Calculated properties

Q: What does SOGGA give for the point defect Va_{Ir}^0 (5-fold site) in tetragonal Ir3TiLa2Si4 in #115 (30 atoms per supercell, pure elements as reference) (remark: doubtful: it includes the strain energy of another functional's geometry)?
A: The formation energy is 2.46 eV.